| Formula | Symmetry | Functional | Magnetic moment per atom [μ_B/atom] |
|---|---|---|---|
| SrSi4O9 | P-6c2 | r2SCAN meta-GGA | 0.00 |